Q: What does PBEsol give for Cs4RbKAs2 [P-62m, #189]?
A: The heat of formation is -0.3 eV per atom.

Task: estimate the LDA result for Ag2HfWO6 [Fm-3m, #225] (remark: doubtful: it includes the strain energy of another functional's geometry).
Answer: heat of formation -2.1 eV per atom

Q: What does PBEsol give for CaLaAgSSe2 [Cmcm]?
A: The heat of formation is -1.5 eV per atom.

Experimentally, La5Pb4 (Pnma) has a formation enthalpy of -621.4 kJ/mol (direct isoperibol calorimetry).
Q: What does PBEsol give for La5Pb4 [C2/m, #12]?
A: The heat of formation is -0.6 eV per atom.

Q: What does PBEsol give for Rb2Li2RhO4 [C2/m, #12]?
A: The heat of formation is -1.4 eV per atom.

Task: estimate the PBEsol result for CsTlMnCl4Br2 [I-4m2].
Answer: heat of formation -1.2 eV per atom

Task: estimate the PBEsol result for ZnHg4Se2Te3 [C2/m, #12].
Answer: heat of formation -0.1 eV per atom

Task: estimate the BLYP result for NaInGa4Se8 [P-42m, #111].
Answer: heat of formation -0.7 eV per atom

Task: estimate the MS0 result for Sn5S4Se6 [P3m1] (remark: doubtful: it includes the strain energy of another functional's geometry).
Answer: heat of formation -0.4 eV per atom

Task: estimate the RPA@r2SCAN result for BaPbPCl [R3m].
Answer: heat of formation -1.4 eV per atom

Q: What does r2SCAN give for Fe2Pd7 [P-62m, #189]?
A: The heat of formation is -0.1 eV per atom.

Q: What does rev-vdW-DF2 give for Hf3TiS2Se6 [C2/m, #12]?
A: The heat of formation is -1.4 eV per atom.

Q: What does optPBE-vdW give for C18H19F2FeN6O3S2 [Cc] (remark: doubtful)?
A: The heat of formation is -0.3 eV per atom.

Experiment gives Li2O2 (P63/mmc) a formation enthalpy of -636 kJ/mol (298 K).
Task: estimate the MACE-MPA-0 (machine-learned potential) result for lithium peroxide [F-43m, #216].
Answer: heat of formation -1.0 eV per atom

Q: What does vdW-DF give for Al4BN4Sb [R3m, #160] (remark: doubtful: it includes the strain energy of another functional's geometry)?
A: The heat of formation is -0.9 eV per atom.

Task: estimate the rVV10 result for TiMo2Se2Te4 [P3m1, #156].
Answer: heat of formation -0.4 eV per atom

Q: What does MACE-MPA-0 (machine-learned potential) give for PtPdGe2Si2 [R-3m, #166]?
A: The heat of formation is -0.2 eV per atom.

Task: estimate the PBEsol result for HfPd2Cu [Pmmn].
Answer: heat of formation -0.7 eV per atom

Q: What does RPA@r2SCAN give for WTi2Al3 [Amm2]?
A: The heat of formation is -0.2 eV per atom.

Task: estimate the PET-OMat-S (machine-learned potential) result for AgInGeSe4 [I-4, #82].
Answer: heat of formation -0.4 eV per atom

Q: What does r2SCAN give for NaHg2GaS4 [P1, #1] (remark: doubtful: it includes the strain energy of another functional's geometry)?
A: The heat of formation is -0.7 eV per atom.

Q: What does BEEF-vdW give for TiNi4Al3 [I4/mmm]?
A: The heat of formation is -0.6 eV per atom.

Q: What does RPA@r2SCAN give for IrPdSi [P4/nmm, #129]?
A: The heat of formation is -0.3 eV per atom.

Task: estimate the r2SCAN-L result for LaPt2Ge2 [I4/mmm, #139] (remark: doubtful: it includes the strain energy of another functional's geometry).
Answer: heat of formation -0.8 eV per atom